dissociative electron ionisation of an isolated SiH2(SH) molecule into SiH(SH)⁺, atomic hydrogen and 2 outgoing electrons / r2SCAN-D4//ωB97X-D3(BJ) (remark: not checked against measurements) / thermodynamic threshold (T = 0 K) 11.08 eV